Computed values

[PBEsol+DMFT] orthorhombic La2CoIr3B4C2 [C222]: largest lasting magnetic moment of any d shell in the paramagnetic regime = 0.505 Bohr magnetons, max. instantaneous d moment = 1.500 Bohr magnetons, ratio of the quasiparticle effective mass to the band mass = 1.321
[r2SCAN+SOC] cubic La2Zr2O7 [Fd-3m], +1.2% (111) biaxial strain: ΔE vs. the undeformed cell = 4.037 meV/atom, average in-plane stress (tensile positive) = 3.679 GPa
[GW (G0W0 from r2SCAN)] rhombohedral MgAl10O16 [R3m], under uniaxial strain of +1.6% in the [1-100] direction: calculated E_g = 7.49 eV
[r2SCAN] monoclinic Hf2Ti4AuSb [Pm]: atomic volume = 18.3 A^3/atom
[SevenNet-0 (machine-learned potential)] rhombohedral LaAlRu2O6 [R3]: C44 = 56.64 GPa, VRH Poisson's ratio = 0.359, polycrystalline longitudinal elastic wave velocity v_l = 5.899 km/s, aggregate shear-wave velocity V_S = 2.763 km/s, elastic-constant Debye temperature T_D = 412.6 K
[LDA] hexagonal Y2H2BrI3 [P-6m2], P3m1 configuration, 15% heteroatomic pairs (remark: doubtful: it includes the strain energy of another functional's geometry): configurational energy relative to the ordered P3m1 structure containing 20% unlike pairs = 0.707 meV/atom
[r2SCAN] monoclinic NaBe2Zn2P3 [C2/m], R-3m configuration, 67% heteroatomic pairs: median energy of optical transitions = 4.779 eV
[MACE-MPA-0 (machine-learned potential)] rhombohedral Ga5Al2N5Sb2 [R3m]: B_0 = 75 GPa
[PET-OMat-S (machine-learned potential)] tetragonal TbPdAl5 [P4/mmm] (remark: without LO-TO splitting): maximum zone-center phonon frequency (no LO-TO splitting) = 321 cm⁻¹
[CHGNet 0.3.0+D3(BJ) (machine-learned potential)] SbAlCl6 [C2/m], +1% biaxial strain in the (010) plane: ΔE vs. the undeformed cell = 0.270 meV/atom, average in-plane stress (tensile positive) = 0.155 GPa
[r2SCAN] orthorhombic Ge4SSe3 [Cmmm]: unit-cell edge length a = 7.872 angstrom, unit cell dimension b = 11.12 angstrom, lattice parameter c = 3.932 angstrom, calculated density = 5.399 g cm⁻³, mean distance to the closest neighbouring atom = 2.762 angstrom
[HSE06] TiNb3P4 [Pmm2]: atomic volume = 14.9 A^3/atom